Simulation summary

diamond cubic Si (Fd-3m), Te_Si center, neutral charge state
functional: DFT (r2SCAN)
remark: rough, as its electronic state depends on the k-points; sensitive to a small gap between the defect's levels
bond-stretching force constant k between Te and its nearest Si neighbor: 4.7 eV/Å²
bond-stretching force constant between tellurium and each of its 2nd to 4th closest silicon atoms: 2.9 eV/Å²